1. Dy3AgGeS7 (P63), interstitial H, in the growth that favours it most: r2SCAN with HSE06 band edges midgap formation energy 1.75 eV
2. B2 IrSc (Pm-3m), (110) surface, outermost layer IrSc, subsurface IrSc: r²SCAN average surface stress (fxx + fyy)/2 (positive in tension) 3.0 N/m
3. Cu2YO4 (C2/c), (11-1) surface, outermost layer O, subsurface YO and, on the other side, outermost layer O, subsurface O and 3 Cu: r²SCAN surface energy γ̄ (mean of top and bottom surfaces) 1.57 J/m2, average tensile surface stress (τ11 + τ22)/2 0.9 N/m
4. FeNi2O4 (Fd-3m): r²SCAN calculated band-gap energy 0.0 eV